First-principles data

Within HISS, Zr4C3O (#65) is found to have an electronic density of states near the Fermi level (within about 0.4 eV) of 0.195 states/eV per atom.
The (110) surface of Hf3Fe2Cu (P4/mmm) (8.7 Å film) was studied in DFT (r2SCAN), where its electron work function equals 4.20 eV.
A (11-20) slab of SrGeF (#166) (8.1 Å thick) was studied in hybrid DFT (HSE06), where its E_vac − E_CBM equals 2.70 eV.
Hf substituting for Ag in chalcopyrite AgAlS2 (I-42d) (1 in 8) was studied in WC (remark: doubtful: the moment doesn't fit the electron count, so bands are partly filled on this k-mesh), where its net μ_spin per cell equals 2.807 Bohr magnetons and its highest spin moment of any atom equals 1.461 Bohr magnetons.
A P dopant on a C site (PC) (site 1 of 2) in Ti2CN (#2) (1 out of 6) was studied in MS-PBEl, where its electronic density of states near the Fermi level (within about 0.4 eV) equals 0.332 states/eV per atom.
F substituting for O (5-fold site) in Cs3ReO4 (Imm2) (1 in 16) was studied in hybrid DFT (HSE06), where its unit-cell edge length a equals 6.657 Å, its unit-cell parameter b equals 9.667 Å, its c-axis lattice parameter equals 6.340 Å, its mean shortest interatomic distance from the doping site equals 2.298 Å and its change in average atomic volume equals 0.002 %.
Within hybrid DFT (HSE06), the (010) surface of UReB4 (Cmmm) (4.6 Å film) is found to have an electronic density of states near the Fermi level (within about 0.2 eV) of 0.329 states/eV per atom.
Within r²SCAN+SOC, Zr7TaC4 (#156) (remark: doubtful: it includes the strain energy of another functional's geometry) is found to have a formation energy referenced to the P-3m1 phases of Zr2C and Ta2C of 24.97 meV/atom.
A Sn dopant on an In site (SnIn) in Hf2Nb2In (#139) (1 out of 5) was studied in DFT (r2SCAN), where its unit-cell edge length a equals 3.450 Å, its c-axis lattice parameter equals 17.01 Å, its mean dopant-site bond length (CN = 14) equals 3.240 Å and its change in average atomic volume equals -0.120 %.
A (311) slab of L12 ScRh3 (3.5 Å thick) was studied in HISS (remark: doubtful: it includes the strain energy of another functional's geometry), where its surface energy γ equals 2.37 J m⁻².
A (11-20) slab of Ta4SnC2P (~8 Å thick, indexed on the ordered crystal's axes, outermost Sn replaced by Al) was studied in DFT (r2SCAN), where its electronic density of states near the Fermi level (within about 0.2 eV) equals 0.559 states/eV per atom.
A (10-10) slab of Sc4RhPd2Au (#166) (5.3 Å thick) was studied in DFT (PBEsol), where its electron work function equals 3.44 eV.
Within DFT (PBEsol), a (100) slab of CrB-type YGe (#63) (8.5 Å thick) is found to have an electronic density of states near the Fermi level (within about 0.2 eV) of 0.914 states/eV per atom.
Ca5In (#2) was studied in HISS, where its mean atomic volume equals 38.7 A^3/atom.
Within DFT (PBEsol), a (010) slab of LaTaN2O (#57) (8.4 Å thick) is found to have a surface energy γ of 1.44 J m⁻².
A Ca dopant on a Ba site (CaBa) in cubic barium zirconate (1 out of 7) was studied in vdW-DF-cx (remark: doubtful: it includes the strain energy of another functional's geometry), where its ΔE_sub equals 0.90 eV.